First-principles data

Within r2SCAN+rVV10, NaBi (space group P4/mmm, no. 123) is found to have a plasma frequency along a of 9.17 eV, a plasma frequency along b of 9.17 eV, a plasma frequency along c of 3.52 eV and a highest plasma frequency of any direction of 9.17 eV.

Hf$_{2}$Si$_{3}$ (space group I-4m2, no. 119) was studied in r2SCAN+rVV10, where its plasma frequency along a equals 3.29 eV, its plasma frequency along b equals 3.29 eV, its plasma frequency along c equals 2.11 eV and its highest plasma frequency of any direction equals 3.29 eV.

YBeSi2 (space group Cmcm) was studied in r2SCAN+rVV10, where its plasma frequency along a equals 5.29 eV, its plasma frequency along b equals 2.84 eV, its plasma frequency along c equals 6.53 eV and its highest plasma frequency of any direction equals 6.53 eV.

AgHgCd (space group I4mm) was studied in r2SCAN+rVV10, where its plasma frequency along a equals 8.36 eV, its plasma frequency along b equals 8.36 eV, its plasma frequency along c equals 7.97 eV and its highest plasma frequency of any direction equals 8.36 eV.

Within r2SCAN+rVV10, GaSn$_{2}$Ge$_{2}$ (space group I-4, no. 82) is found to have a plasma frequency along a of 4.05 eV, a plasma frequency along b of 4.05 eV, a plasma frequency along c of 4.31 eV and a highest plasma frequency of any direction of 4.31 eV.

Within r2SCAN+rVV10, MgSb$_{2}$ (space group Immm, no. 71) is found to have a plasma frequency along a of 4.92 eV, a plasma frequency along b of 4.84 eV, a plasma frequency along c of 6.34 eV and a highest plasma frequency of any direction of 6.34 eV.

Within r2SCAN+rVV10, ZnIn3N4 (space group P-43m) is found to have a plasma frequency along a of 3.17 eV, a plasma frequency along b of 3.17 eV, a plasma frequency along c of 3.17 eV and a highest plasma frequency of any direction of 3.17 eV.

Within r2SCAN+rVV10, In$_{4}$As$_{3}$Te (space group I-42m, no. 121) is found to have a plasma frequency along a of 3.65 eV, a plasma frequency along b of 3.65 eV, a plasma frequency along c of 3.28 eV and a highest plasma frequency of any direction of 3.65 eV.

HgZn$_{2}$Al$_{2}$ (space group Immm, no. 71) was studied in r2SCAN+rVV10, where its plasma frequency along a equals 8.06 eV, its plasma frequency along b equals 10.21 eV, its plasma frequency along c equals 10.03 eV and its highest plasma frequency of any direction equals 10.21 eV.

NaSnS$_{2}$ (space group Fd-3m, no. 227) was studied in r2SCAN+rVV10, where its plasma frequency along a equals 2.94 eV, its plasma frequency along b equals 2.94 eV, its plasma frequency along c equals 2.94 eV and its highest plasma frequency of any direction equals 2.94 eV.

Within r2SCAN+rVV10, TiCuGe (space group Pnma) is found to have a plasma frequency along a of 3.05 eV, a plasma frequency along b of 2.19 eV, a plasma frequency along c of 2.35 eV and a highest plasma frequency of any direction of 3.05 eV.

SnBi$_{3}$Sb$_{6}$ (space group R3m, no. 160) was studied in r2SCAN+rVV10, where its plasma frequency along a equals 3.28 eV, its plasma frequency along b equals 3.28 eV, its plasma frequency along c equals 2.61 eV and its highest plasma frequency of any direction equals 3.28 eV.